With r2SCAN-D4//ωB97X-D3(BJ), we obtain for the gas-phase dissociative ionization e⁻ + Te(iPr)Cl → TeCl + iPr⁺ + 2 e⁻ (remark: not checked against measurements) a thermochemical threshold energy at 0 K of 9.30 eV. With PBE0-D3(BJ)//ωB97X-D3(BJ), we obtain for the gas-phase dissociative ionization e⁻ + Si(iPr)Cl3 → Si(iPr)Cl2⁺ + Cl + 2 e⁻ (remark: not checked against measurements) a thermochemical threshold energy at 0 K of 11.83 eV. With CCSD(T)//ωB97X-D3(BJ), we obtain for dissociative electron attachment to gas-phase ScCl2Br yielding ScCl2⁻ + Br (remark: not checked against measurements; spin-contaminated) a thermochemical threshold energy at 0 K of 3.01 eV. Calculations on the gas-phase dissociative electron attachment e⁻ + i-C3F7 → C3F6⁻ + F (parent molecule: heptafluoroisopropyl radical) with r2SCAN-D4//ωB97X-D3(BJ) (remark: not checked against measurements) yield a thermochemical threshold energy at 0 K of 2.62 eV. Calculations on the SbI + I⁺ + 2e⁻ channel in the electron ionization of gas-phase SbI2 with PBE0-D3(BJ)//ωB97X-D3(BJ) (remark: not checked against measurements) yield a thermochemical threshold energy at 0 K of 12.48 eV. Calculations on the gas-phase dissociative ionization e⁻ + Hf(NEtMe) → Hf + NEtMe⁺ (rearranged) + 2 e⁻ with ωB97M-V//ωB97X-D3(BJ) (remark: not checked against measurements; an atom's spin-orbit lowering may be too small) yield a thermochemical threshold energy at 0 K of 9.02 eV. With PBE0-D3(BJ)//ωB97X-D3(BJ), we obtain for the gas-phase electron-impact dissociative ionization e + PH(NH2) → P(NH2)⁺ + H + 2e (remark: not checked against measurements; a structure keeps a stray imaginary mode) a thermochemical threshold energy at 0 K of 10.73 eV. With PBE0-D3(BJ)//ωB97X-D3(BJ), we obtain for the gas-phase dissociative electron attachment e⁻ + PGMEA → CH3OCH2CH(O)CH3 + CH3CO⁻ (parent molecule: 1-methoxy-2-propyl acetate) (remark: not checked against measurements) a thermochemical threshold energy at 0 K of 3.87 eV. Calculations on the gas-phase dissociative ionization e⁻ + SeCl(OiPr) → Se(OiPr)⁺ + Cl + 2 e⁻ with r2SCAN-D4//ωB97X-D3(BJ) (remark: not checked against measurements) yield a thermochemical threshold energy at 0 K of 10.94 eV. Calculations on the ionizing collision of an electron with a free SbCl molecule yielding Sb + Cl⁺ + 2e with B2GP-PLYP-D3(BJ)//ωB97X-D3(BJ) (remark: not checked against measurements) yield a thermochemical threshold energy at 0 K of 15.96 eV. With CCSD(T)//ωB97X-D3(BJ), we obtain for the NF2⁺ + NF2⁻ channel in electron-impact dissociation of gas-phase N2F4 (parent molecule: tetrafluorohydrazine) (remark: not checked against measurements) a thermochemical threshold energy at 0 K of 11.34 eV. With ωB97M-V//ωB97X-D3(BJ), we obtain for the gas-phase dissociative ionization e⁻ + SiMeI → SiI + CH3⁺ + 2 e⁻ (remark: not checked against measurements) a thermochemical threshold energy at 0 K of 12.84 eV.